Simulation summary

HSE06+BSE predicts that CaMgSn2O6 (space group Imm2) has a refractive index at 589 nm with excitons of 2.024. HSE06 gives CdIr₂Sn₂ (space group P3̄m1, no. 164) a bulk modulus of 151 GPa.